When Cu4ZnCdGe2Se8 (Amm2) is calculated with hybrid DFT (HSE06), the theoretical band gap is 0.84 eV.
When the (10-10) facet of Al3In2PdY3 (P-62m) (12.3 Å film) is calculated with HISS, the theoretical band gap is 0.00 eV.
When Ti5Nb (Amm2) is calculated with r2SCAN+D3(BJ)-ATM, the theoretical band gap is 0.00 eV.
When the (11-20) surface of RhAl3S6 (R-3) (9.0 Å film) is calculated with HISS, the theoretical band gap is 1.94 eV.